When PtFe₂Pd (P4/mmm) is calculated with DFT-PBEsol, the computed E_g is 0.00 eV.

We ran MACE-MPA-0 (machine-learned potential) on Mn₆Al₂GaSi₃ (Immm) and found that its compression modulus is 120 GPa.